First-principles data

According to BEEF-vdW, Ta2Nb2CN (#156) has a calculated electronic band gap of 0.00 eV.
At the MS0 level, a (11-20) slab of CaCu2Si (#166) (6.1-Å-thick slab) (remark: doubtful: it includes the strain energy of another functional's geometry) shows a γ_surf of 1.20 J/m2.
According to mBEEF, MgPtSn (#189) has a density of states within about 0.4 eV of the Fermi energy of 0.349 states/eV per atom.
According to rMS-RPBEl, the neutral point defect V_S (next to 3 Cr and 1 Zn) in MnZnCr4S8 (#216) (28 atoms/cell) has a total magnetic moment per cell of 14 μ_B and a largest local spin magnetic moment μ_spin of 4.232 μ_B.
At the DFT (r2SCAN) level, the point defect S_Se (next to 4 Mo) in Chevrel-phase NaMo6Se8 (sublattice concentration 1/16) shows a density of states within about 0.4 eV of the Fermi energy of 0.487 states/eV per atom.
According to PET-MAD-S 1.6 (machine-learned potential), a (100) slab of Ag2InGaSe2Te2 (#5) (15.6-Å-thick slab) has a γ_surf of 0.54 J/m2.
At the DFT-PBEsol level, a (11-20) slab of ZrAgAl (#187) (11.2-Å-thick slab) shows a WF of 4.30 eV.
According to hybrid DFT (HSE06), a (110) slab of Cs3IrH6 (#225) (9.5-Å-thick slab) has an ionization potential of 3.99 eV.
According to DFT (r2SCAN), the point defect Cd_Y (site 2 of 2) in CaY2ZrO6 (#146) (sublattice concentration 1/8) has a total magnetic moment per cell of 1 μ_B and a largest local spin magnetic moment μ_spin of 0.197 μ_B.
According to hybrid DFT (HSE06), the neutral point defect Pd_i in SrPd4Si2 (#136) (28-site supercell, all Δμ = 0 relative to the elemental phases) (remark: doubtful: it includes the strain energy of another functional's geometry) has a defect formation enthalpy ΔH_f of 1.71 eV.
At the DFT-PBEsol level, lithia (Li2O) (#136) shows a calculated min. direct gap of 3.481 eV.
According to hybrid DFT (HSE06), a (110) slab of Sc4ZrAg5 (#123) (7.1-Å-thick slab) has a WF of 3.59 eV.
At the hybrid DFT (HSE06) level, Ba2Au3Ge (#25) shows a bulk modulus B of 45 GPa.
According to rVV10, the neutral point defect V_Hf in Sn2HfSiO6 (#146) (40 atoms/cell) has an average outward breathing displacement of the defect's nearest neighbours of -0.020 angstrom and a maximum host-atom displacement of 0.223 angstrom.
According to HISS, a (100) slab of In2GaPSb2 (#119) (6.6-Å-thick slab) has an ionization potential of 5.11 eV.
At the r2SCAN+SOC level, a (110) slab of MgTaPt2 (#123) (6.1-Å-thick slab) (remark: doubtful) shows a density of states within about 0.2 eV of the Fermi energy of 0.518 states/eV per atom.
At the SevenNet-0 (machine-learned potential) level, Ag4Hg2Sn2Se7S (#6) shows a Hill shear modulus of 8.32 GPa, an aggregate Young's modulus Y (VRH) of 23.36 GPa, a highest zone-center phonon frequency of the computed cell of 289.4 cm⁻¹, a formation energy referenced to the Pmn21 phases of Ag2HgSnSe4 and Ag2HgSnS4 of 0.270 meV/atom, an isotropic Poisson ratio (VRH) of 0.403 and an isotropic aggregate V_P of 2.927 km s⁻¹.
According to PBEsol+DMFT, the point defect Pt_Fe in Mn3FeB4 (#6) (sublattice concentration 1/4) has a largest screened d-shell local moment in the paramagnetic phase of 1.217 μ_B and a largest equal-time local magnetic moment of any d shell of 2.222 μ_B.
According to N12, the point defect Sb_Ge (9-fold site) in Sr5Ge3 (#140) (sublattice concentration 1/12) has a density of states within about 0.4 eV of the Fermi energy of 0.516 states/eV per atom.
According to DFT-PBEsol, a (001)-oriented film of calcium hexafluorotitanate (CaTiF6) (~8 Å thick) has a lattice parameter along the a axis of 5.817 angstrom, an average nearest-neighbour interatomic distance of 1.900 angstrom and a height difference Δz between the highest and lowest atoms of 8.053 angstrom.
At the DFT (r2SCAN) level, a neutral O vacancy (next to 2 Nb) in K3TiNb2O9 (P-3m1) (30-atom cell) shows a density of states within about 0.4 eV of the Fermi energy of 0.000 states/eV per atom.
At the DFT-PBEsol level, SrInAlTe4 (P4/nbm) shows a bulk modulus B of 25 GPa.
According to DFT (r2SCAN), a (110) slab of TiCo2Al2 (#107) (11.9-Å-thick slab) has a density of states within about 0.2 eV of the Fermi energy of 0.706 states/eV per atom.
According to DFT-PBEsol, a (11-20) slab of LiNbO3-type magnesium metastannate (10.5-Å-thick slab) has a calculated min. direct gap of 1.165 eV.